Simulation summary

When manganese-doped o-Hf0.5Zr0.5O2 (Pbcn), dopant content 3.12% of cation sites, compensating oxygen-vacancy content 1.56% of oxygen sites (stress-free, one quasi-random Zr16Hf15MnO63 cell) is calculated with HSE06 on r2SCAN+rVV10 geometries (remark: not checked against measurements), the calculated electronic band gap (counting any defect levels) is 3.21 eV.
We ran r2SCAN+rVV10//rev-vdW-DF2 on C2H4* → CH2CH* + H* on C49 TiSi2(021) (Si-terminated, a < c < b setting) (remark: the same calculation in rev-vdW-DF2 missed its lab check) and found that its E_a from the adsorbed reactant is 0.91 eV and its transition-state energy relative to the gas-phase reactant is -0.50 eV.
When a Zn atom (bonded to 4 O and 1 H; to 4 O without the defect; 1.88 Å from the defect) at interstitial H (charge -1; as H on metal; nearest metals Zn at 1.7 Å, Zn at 1.9 Å, Zn at 2.3 Å, Zn at 2.8 Å and Zn at 3.0 Å) in amorphous Ga-Zn oxide (Ga:Zn = 1:1) is calculated with LAK on r2SCAN geometries (remark: such values missed their lab check; a learned potential made the glass; usually not the lowest form at this charge; includes a lasting rearrangement of the glass), the ⁶⁷Zn NQCC (C_Q) is -14.3 MHz.
When EtOH adsorbed on bare NiSi(010), in the setting Pnma, whose b is the shortest axis (coverage 0.89 per nm², intact) is calculated with r2SCAN+rVV10 (remark: the thin slab distorts; the surface is metastable, as it has a lower form), the net atoms-in-molecules (Bader) charge on the adsorbate is -0.15 e and the work function change upon adsorption is -0.85 eV.
When a Fe_i center in corundum (Al2O3) (charge +1, spin 3/2, about Ci symmetry, nucleus: Al with 6 O at 1.83 to 2.03 Å, 2.82 Å from the atom with the most spin, mean of 2 alike) is calculated with r2SCAN on HSE06 geometries, the aluminum-27 nuclear quadrupole coupling eQV_zz/h is 1.82 MHz and the site spin magnetisation (Voronoi-cell integration) is -0.001 electrons.
When F on O's site in amorphous In-Zn oxide (In:Zn = 5:1) (at an O site originally bonded to In at 2.08 Å, In at 2.17 Å, In at 2.28 Å, In at 2.29 Å, Fermi level at the conduction band minimum, against ½F2 and ½O2) is calculated with r2SCAN (remark: a learned potential made the glass; not checked against measurements; one site in one model; in a larger cell the conduction band may take its electrons), the energy required to form the defect in charge state -1 is -0.22 eV.
When Al on Si's site in zinc-blende GeSi in F-43m (ordered model, charge -1, no free-carrier scattering, 1e20 defects/cm³) is calculated with r2SCAN + T-matrix and Boltzmann transport (remark: this method missed its lab check on dopants that give free carriers; the change in the bonds probably reaches beyond the atoms calculated; the real, disordered material conducts heat much less well), the relative reduction in κ_ph (300 K) is 24 % and the defect-induced thermal resistivity at 300 K is 2.4 m K/kW.
When an O atom (neighbours In at 2.04 Å (which has 5 O), In at 2.08 Å (5 O), In at 2.11 Å (5 O)) in amorphous indium gallium zinc oxide with an atomic ratio of In:Ga:Zn = 4:1:1 (defect-free, quenched sample 2) is calculated with r2SCAN ΔSCF (remark: not checked against measurements; a learned potential made the glass), the core-electron binding energy shift ΔCEBE of O 1s from the O mean in the defect-free film is -0.20 eV.
We ran HSE06 on r2SCAN geometries on an O atom (bonded to 2 In and 1 Ga; 2.89 Å from the defect) at an O vacancy holding one H (charge +1; as H on metal; the missing O was bonded to 3 In; nearest metals In at 2.0 Å, In at 2.2 Å, In at 2.5 Å, Ga at 3.4 Å and In at 3.4 Å) in a-In-Ga-O (cation ratio In:Ga = 1:1) (remark: such values missed their lab check; a learned potential made the glass) and found that its nuclear quadrupole coupling constant C_Q of ¹⁷O is 4.68 MHz.
When gaseous ReO2F3 (name: trifluorodioxorhenium) is calculated with PBE0-D3(BJ)//ωB97X-D3(BJ) (remark: not checked against measurements), the IE_v is 13.34 eV, the adiabatic IE is 12.68 eV, the electron affinity at the fixed neutral geometry is 2.54 eV, the AEA is 3.02 eV and the vertical detachment energy of the anion is 3.67 eV.
We ran RPBE//r2SCAN+rVV10 on the removal of one surface atom as CuO(g) on initially bare Cu(110), after adsorbing 8.4 O per nm² (0.72 nm² cell) (remark: not checked against measurements; a rebuilt layer, which a real surface needn't reach; an upper bound) and found that its lowest-energy removal cost among the sites examined, any ligands taken off the surface is 3.99 eV.
We ran HSE06 on r2SCAN geometries on an O atom (bonded to 1 In and 2 Ga; 3.47 Å from the defect) at an O vacancy holding one H (charge -1; as H on metal; the missing O was bonded to 1 In, 1 Ga and 1 Zn; nearest metals In at 2.2 Å, In at 2.6 Å, Ga at 3.3 Å, Zn at 3.6 Å and Ga at 3.8 Å) in amorphous indium gallium zinc oxide with an atomic ratio of In:Ga:Zn = 2:1:1 (remark: such values missed their lab check; a learned potential made the glass; it may ionize in a larger cell; metals trap two of the electrons, and in HSE06 such forms are almost never as stable as charge +1; includes a lasting rearrangement of the glass) and found that its nuclear quadrupole coupling constant C_Q of ¹⁷O is 6.20 MHz.
When the etch step (*O)3Si(CH3) + H2O(g) → (*O)3Si(OH) + CH4(g) (H2O replacing CH3) on amorphous SiO2 slab with 4.1 Si-bound CH3 groups per nm² of surface (at the Si that starts bonded to O at 1.62, O at 1.64, O at 1.67 and C at 1.85 Å, whose 1.85 Å bond breaks, 1.45 nm² cell) is calculated with r2SCAN+rVV10 (remark: one patch of a glass that a learned potential made; one site of one small amorphous model), the zero-point contribution to the activation barrier measured from the adsorbed reactant is -0.09 eV, the ZPE correction to the transition-state energy relative to the separated reactants is -0.03 eV and the ΔZPE for reactant adsorption is 0.06 eV.
We ran a collision-limit estimate on ωB97M-V//PBE0-D3(BJ) on the gas-phase reaction AsCl2(OtBu) → AsCl2 + OtBu (remark: not checked against measurements) and found that its upper-bound log10 k(p→∞) at 200 °C, with k in s⁻¹ is -13.5, its upper-bound log10 k(p→∞) at 300 °C, with k in s⁻¹ is -7.7 and its upper-bound log10 k(p→∞) at 400 °C, with k in s⁻¹ is -3.7.
We ran ωB97M-V/SMD//B3LYP-D4 with 12 explicit outer waters and a learned potential's vibrations on the aqueous conversion of [Zn(C2H3O3)(H2O)4]⁺ (octahedral, singlet, ligand bound by 1 alcohol OH and 1 carboxyl O, protonated at coordinated alcohol O) to [Zn(C2H3O3)(H2O)5]⁺ (octahedral, singlet, ligand bound by 1 carboxyl O, protonated at alcohol O) (balanced by liquid water; ligand, in any protonation state: glycolate) (remark: not checked against measurements; unsure by about 10 kJ/mol) and found that its standard-state Gibbs free energy change (25 °C) is 11.0 kJ/mol.
When the gas-phase reaction BiCl2(NHMe) → BiCl2 + NHMe is calculated with ωB97M(2)//PBE0-D3(BJ) (remark: not checked against measurements), the BDE at 298 K is 216.4 kJ/mol.
When polar orthorhombic (Pca21) Hf0.5Zr0.5O2 with Ti on 12.5% of the cation sites (stress-free, one quasi-random Hf14Zr14Ti4O64 cell, single domain, axis 1 the long one and 3 along the polarization as counted from fluorite) is calculated with PBEsol (remark: not checked against measurements; functionals disagree widely), the thin-film piezoelectric coefficient d33,f along c, substrate-clamped is -5.93 pm/V.
When the wet-etch step in which HF in water breaks the Ge-Sn bond of the GeSn cluster model GeH2(OH)-SnH3 (3 further explicit waters, etchant at 1 mol/L, associative path) is calculated with ωB97M-V/SMD//B3LYP-D4 (remark: this method missed its lab check), the gas-phase ΔE_el part of the activation Gibbs energy at 25 °C is 75.9 kJ/mol, the continuum solvation component of the Gibbs free energy barrier at 25 °C is -1.0 kJ/mol, the ΔZPE‡ at 25 °C is -6.0 kJ/mol, the thermal enthalpy contribution to the Gibbs free energy of activation at 25 °C is 1.1 kJ/mol and the −TΔS contribution to ΔG‡ at 25 °C is 44.7 kJ/mol.
We ran LAK + Boltzmann transport with a constant mean free path on Hf2SnC MAX phase (r2SCAN structure) (remark: the same calculation in r2SCAN missed its lab check) and found that its apparent charge-carrier density from the modulus of the mean Hall constant at 295 K is 5.03 ×10²² cm⁻³ and its Hall mobility per nm of mean free path at 295 K is 0.906 cm² V⁻¹ s⁻¹.
When an O atom (bonded to 3 Ga; 2.98 Å from the defect) at an O vacancy (charge 0; the missing O was bonded to 3 Ga; nearest metals Ga at 1.3 Å, Ga at 1.7 Å, Ga at 2.4 Å, Ga at 3.3 Å and Ga at 3.7 Å) in a-Ga2O3 is calculated with r2SCAN (remark: not checked against measurements; a learned potential made the glass; with the core hole its sign may differ), the initial-state contribution to the O 1s binding energy shift from the average over O atoms in the defect-free film is -0.22 eV and the change in the atom's initial-state O 1s binding energy on introducing the defect is -0.20 eV.
We ran ωB97M-V//r2SCAN+rVV10 on SiH2Cl2 on GaN(0001) with the top Ga atoms 75% OH- and 25% H2O-covered (coverage 0.95 per nm², intact) (remark: not checked against measurements; the slab has an unscreened polarization field; the surface is metastable, as it has a lower form; at best metastable, as a reacted form is lower in r2SCAN+rVV10; a bond of the surface opens) and found that its adsorption energy (negative if bound) is -0.62 eV.
When RuAl in #221 (in compression along [110], other stresses relaxed) is calculated with r2SCAN (remark: run without spin, though a magnetic state lies lower at the highest stress), the Ru–Ru distance for the most elongated neighbor pair under 0% compressive strain is 2.981 Å, the Ru–Ru distance for the most elongated neighbor pair under 0.8% compressive strain is 2.991 Å, the Ru–Ru distance for the most elongated neighbor pair under 2% compressive strain is 3.006 Å, the Ru–Ru distance for the most elongated neighbor pair under 4% compressive strain is 3.034 Å, the Ru–Ru distance for the most elongated neighbor pair under 6% compressive strain is 3.065 Å and the Ru–Ru distance for the most elongated neighbor pair under 8% compressive strain is 3.102 Å.
We ran ωB97X-D3(BJ) on gaseous ZnCl(OPh) (name: chloro(phenoxo)zinc) and found that its ZPE is 2.624 eV.
When the reaction 3 Mo(C6H6)2(g) + 6 SiH2I2(g) → Mo3Si(s) + 6 C6H6(g) + SiI4(g) + 4 SiI2(g) + 6 H2(g) is calculated with ωB97M(2) with measured sublimation enthalpies and rev-vdW-DF2's formation energy of the solid (remark: the same calculation in ωB97M-V missed its lab check), the ΔH_r at 298 K is 0.59 eV.